Simulation summary

| compound | system | method | remark | ¹⁷⁷Hf isotropic hyperfine parameter a_iso [MHz] | axial part (A∥ − A_iso)/2 of the ¹⁷⁷Hf hyperfine tensor [MHz] |
|---|---|---|---|---|---|
| monoclinic hafnium oxide | Cu(i)-Sc(Hf) associate, charge -1, spin 1/2, about C1 symmetry, nucleus: Hf with 7 O at 2.08 to 2.26 Å and 1 Cu at 2.68 Å, 2.68 Å from the atom with the most spin | DD-PBE0 on HSE06 geometries | hardly checked against measurements for such a metal; this charge is never the stable one; the orbital term is left out, and may be large; the isotropic part lacks core polarization | -2.31 | 3.75 |